GGA-PBEsol predicts that Cs2K2NCl (Pm) (remark: doubtful: the cells may differ in a second way, such as a distortion that only some of them made, so their differences needn't come from the stated change) has a mean distance between the K site and its first-shell neighbors of 2.834 Å.

GGA-PBEsol predicts that K₂Cu₂Cl₃Br₃ (Cm) has a mean distance between the K site and its first-shell neighbors of 3.673 Å.

GGA-PBEsol predicts that K₂N₂O₃S₃ (Pm) has a mean distance between the K site and its first-shell neighbors of 3.414 Å.